Formula & Symmetry & Case & Theory & Remark & Result \\
\hline
the gas-phase ion-pair formation e⁻ + Co(CO)2(NO)(SMe2) → Co(CO)(NO)(SMe2)⁻ + CO⁺ + e⁻ & - & - & r²SCAN-D4//ωB97X-D3(BJ) & not checked against measurements & minimum energy thermochemically required for the reaction at 0 K 14.82 eV \\
polar orthorhombic (Pca21) Hf0.5Zr0.5O2 with Ca on 6.25% of the cation sites and compensating vacancies on 3.12% of the O sites & - & clamped to the polar phase's (111) plane at +2% biaxial strain, in its own lowest orientation, one quasi-random Hf15Zr15Ca2O62 cell & r²SCAN+rVV10 & - & average Bader charge per Ca atom 1.59 e; average Bader charge per Hf atom 2.73 e; average Bader charge per Zr atom 2.68 e; average Bader charge per O atom -1.36 e \\
anatase TiO₂ supercell of 12 formula units with 4 Zn and 8 Ta substituting for Ti & - & most stable of the configurations tested, unstressed P1̄ structure, axes as in ideal anatase with a ≤ b & r²SCAN+rVV10 & not checked against measurements & lattice parameter a 3.857 Å; unit cell parameter b 3.876 Å; lattice constant c 10.206 Å; cell volume per formula unit 38.13 Å³; maximum angular distortion of the unit cell from 90° 0.6 ° \\
bare Rh(111) & - & ordered monolayer of the thiol C11H24OS (R-SH → RS* + ½ H2, R = 11-hydroxyundecyl), 4.02 molecules per nm², 1 per cell & optB88-vdW on rev-vdW-DF2 geometries & not checked against measurements; noisy by about 0.05 eV & work function of the surface without the monolayer 5.46 eV \\
the transition state of the gas-phase abstraction Rh(acac)(cod) + CH3 → Rh(cyclo[CH2CH2CHCHCH2CHCHCH])(acac) + CH4 & - & doublet path; acac: acetylacetonate, cod: 1,5-cyclooctadiene & ωB97X-D3(BJ) & - & unsigned imaginary frequency νi 1559 1/cm; Hirshfeld group charge Q of the atoms originating from the first reactant 0.02 e; α minus β electron population on the first reactant's atoms 0.45 \\
bare Ru(0001) & - & band of the symmetric Ru-N stretch of N bonded to C and three Ru (mixed with the motion of the slab's own bonds; one mode per cell) at the reacting site after the step NMe2* → NMe* + CH3* (earlier: NMe2 is adsorbed alone), 1.0 nm² cell & PBEsol & the product may have lower forms & average bond length for the stretching mode 2.005 Å \\
outward diffusion of F at the Ni/Si-terminated NiSi(111) surface & - & axes b < a < c, the most weakly bound atom of an adsorbed layer of 10.4 F atoms/nm² (8 per cell), with the others left on the surface, from its most stable site up to 2.15 Å deep to that on the surface & BEEF-vdW + harmonic transition-state theory on rescaled rev-vdW-DF2 geometries and vibrations & not checked against measurements; metastable, as a structure with another adatom moved lies lower; the saddle leads to a state with another adatom moved & log₁₀(k/s⁻¹) at 200 °C 10.9; log₁₀(k/s⁻¹) at 300 °C 11.2; log₁₀(k/s⁻¹) at 400 °C 11.5 \\
wurtzite AlN & P63mc & Sc on Al's site next to a vacancy of N, charge +3 & r2SCAN & such values missed their lab check & initial-state ΔEB(N 1s) w.r.t. perfect crystal (avg. of 2 atoms at r = 2.5 Å from defect center, lower-valued of 2 site types at this r) 1.25 eV; initial-state ΔEB(N 1s) w.r.t. perfect crystal (one atom at r = 2.5 Å from defect center, higher-valued of 2 site types at this r) 1.31 eV; initial-state ΔBE(N 1s) vs. defect-free crystal (single atom at r = 2.8 Å from defect center) 1.91 eV; initial-state N 1s core-level binding-energy shift relative to the perfect crystal, averaged over 2 atoms 3.2 Å from the defect center 1.85 eV; initial-state N 1s core-level binding-energy shift relative to the perfect crystal, averaged over 2 atoms 3.3 Å from the defect center 1.89 eV; initial-state N 1s core-level binding-energy shift relative to the perfect crystal, averaged over 2 atoms 3.6 Å from the defect center 1.46 eV \\
OH/H-terminated Ge(100)-(2×1) (one of each per dimer, all OH on the same side of the dimer row) & - & Xe atom (no bond to the surface) of reacted XeF2 (split into Xe (with no bond to the surface) and 2 × F (on Ge)), areal coverage of 0.78 per square nanometer & PBEsol ΔSCF on r²SCAN+rVV10 geometries & not checked against measurements; other products may be lower & Xe 3d5/2 BE shift from Xe with 2 bonded F neighbors in XeF₂ vapor -4.44 eV \\
α-cristobalite SiO2(101) with 4.9 single silanols per nm² & - & C atom (in C6H19HfInN3O2; bonded to 3 H and N; 4.9 Å above the adsorbate-free surface's top heavy atom; one of 5 alike) of the adsorbed product of the step In-O-H* + Hf(NMe2)4 → In-O-Hf(NMe2)3* + HNMe2 (earlier: InMe3 binds at O-H and loses Me as CH4, then H2O replaces the grafted group's Me with OH, releasing CH4 (twice)), coverage 0.61 per nm² & r²SCAN ΔSCF on r²SCAN+rVV10 geometries & not checked against measurements; the product may have lower forms & C 1s core-level shift (CLS) vs. C bonded to 3 H and N in gas-phase TDMAH, averaged over 8 such atoms 0.91 eV; initial-state part of the C 1s shift relative to C bonded to 3 H and N in gaseous Hf(NMe2)4, a mean over 8 such atoms 1.38 eV; ΔEFS for C 1s relative to C bonded to 3 H and N in gaseous Hf(NMe2)4, mean of 8 such atoms -0.47 eV \\
the aqueous cleavage of the Si-Si bond of Si(OH)2-Si on an edge of a ten-atom cage cut from silicon and capped with H, as on a (100) face (a cluster model of silicon) by acid hydrolysis with H3O⁺ & - & 3 further explicit waters, etchant at 1 mol/L, direct path with no adduct & LC-ωPBE-D3(BJ)/SMD//B3LYP-D4 & this method missed its lab check; the change with temperature is unreliable; probably too high, as the hydronium must stay beside the bond & log10 of the pseudo-first-order Eyring rate constant per bond in s⁻¹ at 80 °C and 1 mol/L etchant -9.1; log10 of the pseudo-first-order Eyring rate constant per bond in s⁻¹ at 160 °C and 1 mol/L etchant -7.2 \\
amorphous In-Ga oxide (In:Ga = 2:1) & - & H atom (of a hydroxyl; nearest O at 0.994 and 1.74 Å; its O has Ga at 1.92 Å (which has 4 O), Ga at 2.17 Å (5 O), In at 2.37 Å (6 O)) at interstitial H (charge +1; as a hydroxyl; nearest metals Ga at 2.2 Å, Ga at 2.5 Å, In at 2.7 Å, In at 2.8 Å and Ga at 2.8 Å) & r2SCAN & such values missed their lab check, which had only other elements; a learned potential made the glass & ²H C_Q 0.209 MHz; asymmetry parameter of the nuclear quadrupole interaction 0.10 \\